First-principles data

KAuSe2 in P4/mbm, neutral Se vacancy, 32-atom cell, from the pure elements by hybrid DFT (HSE06) (remark: doubtful: it includes the strain energy of another functional's geometry) => formation energy 1.6 eV
Sr2Si2S3O3 in Fmmm by DFT (r2SCAN) => formation energy -1.8 eV/atom
tetragonal cadmium indium oxide (CdIn2O4) in I41/amd, Li_{In}, 1 in 8 by r2SCAN+rVV10 => net spin moment of the cell 2 μB, largest spin moment on one atom 0.256 μB
orthorhombic KPO2F2 in Pnma, v_{P}[0], 24-atom cell by DFT (r2SCAN) => net spin moment of the cell 3 μB, largest spin moment on one atom 0.689 μB
trigonal NbTi2Si3C6 in P3m1, v_{Nb}[0], 48-atom cell by hybrid DFT (HSE06) => density of states within about 0.4 eV of the Fermi level 0.102 states/eV per atom
monoclinic BaPt2GeBi(0 1 0) slab in P21/m, 9.3 Å film by hybrid DFT (HSE06) => computed band gap 0.0 eV
zinc-blende BeSe by revM11 => computed band gap 8.0 eV; vs experiment: band gap 4.2 eV
tetragonal Y-Pt-Al compound Y2PtAl in P4/mmm by MACE-MPA-0 (machine-learned potential) => lowest optical phonon at the zone centre (negative if imaginary) 80.11 cm⁻¹
Ag4Zn in C2/m, Li substituting for Ag (next to 8 Ag and 4 Zn), 1 in 28 by DFT (r2SCAN) => substitution energy -0.5 eV
monoclinic La8Ni6CO15 in C2/m by DFT (r2SCAN) => lattice constant a 5.599 Å, lattice constant b 26.35 Å, lattice constant c 5.599 Å
cubic strontium lanthanum cobalt hydride (SrLaCoH6) in F-43m, Pd_{Co}, 1 in 8 by vdW-DF2 => density of states within about 0.4 eV of the Fermi level 0.256 states/eV per atom, spin polarisation near the Fermi level 24.18 %, net spin moment of the cell 10.65 μB, largest spin moment on one atom 1.170 μB
tetragonal Ir-Zn compound Ir3Zn(1 0 0) slab in I4/mmm, 3.8 Å film by hybrid DFT (HSE06) => computed band gap 0.0 eV
trigonal Nb6Si3S3TeSe2 in P31m by HSEsol (remark: doubtful: it includes the strain energy of another functional's geometry) => energy of mixing from Nb2SiSTe and Nb2SiSSe in the P3m1 structure -0.181 meV/atom
hexagonal scandium silicide (Sc3Si5) in P-62m by MS2 (remark: doubtful: it includes the strain energy of another functional's geometry) => formation energy -0.5 eV/atom; vs experiment: Sc3Si5 (AlB2 type, P6/mmm): formation enthalpy -569 kJ/mol (298 K)
monoclinic Mg-Pt-Au compound Mg6Pt5Au in P2/m, Sn_{Mg} (next to 2 Au, 4 Mg and 6 Pt), 1 in 12 by DFT (r2SCAN) => substitution energy 1.1 eV
V6Ge2P in P31m by DFT (r2SCAN) => density of states within about 0.4 eV of the Fermi level 0.843 states/eV per atom